{"formula": "Sn2SSe3", "case": "ultrathin sheet", "xc": "SevenNet-0 (machine-learned potential)", "E_f [eV/atom]": -0.4}
{"formula": "rhombohedral Sb2CS", "sg": "R3m", "xc": "PET-MAD-S 1.6 (machine-learned potential)", "E_f [eV/atom]": 0.7}
{"formula": "monoclinic HgCd3S2Se2", "sg": "Pm", "xc": "PET-OMat-S (machine-learned potential)", "E_f [eV/atom]": -0.5}
{"formula": "InSb5Al2N8", "sg": "I-4m2", "xc": "DFT-LDA", "remark": "doubtful: it includes the strain energy of another functional's geometry", "E_f [eV/atom]": 0.2}
{"formula": "tetragonal CrTiCN", "sg": "P4/mmm", "xc": "LAK", "remark": "not the ground state", "E_f [eV/atom]": -0.9}
{"formula": "hexagonal NiSc6Te2", "sg": "P-62m", "xc": "MACE-MPA-0 (machine-learned potential)", "E_f [eV/atom]": -0.7}
{"formula": "tetragonal AlGaCu2S4", "sg": "I-4", "xc": "DFT (PBE)", "E_f [eV/atom]": -0.7}
{"formula": "monoclinic TaBiSe4", "sg": "P2/m", "xc": "PET-OMat-S (machine-learned potential)", "remark": "doubtful: it includes the strain energy of another functional's geometry", "E_f [eV/atom]": -0.5}
{"formula": "stishovite (SiO2)", "sg": "P42/mnm", "xc": "DFT-LDA", "remark": "doubtful: it includes the strain energy of another functional's geometry", "E_f [eV/atom]": -3.1, "experiment": "formation enthalpy -874.4 kJ/mol (stishovite, 298 K)"}
{"formula": "Bi2RuFeO6", "sg": "Pmm2", "xc": "DFT-LDA", "remark": "doubtful: it includes the strain energy of another functional's geometry", "E_f [eV/atom]": -1.2}
{"formula": "CsLiSe2", "sg": "P63/mmc", "xc": "PET-OMat-S (machine-learned potential)", "E_f [eV/atom]": -0.7}
{"formula": "tetragonal TiHfSrBaO6", "sg": "P4_2/mmc", "xc": "SevenNet-l3i5 (machine-learned potential)", "E_f [eV/atom]": -3.2}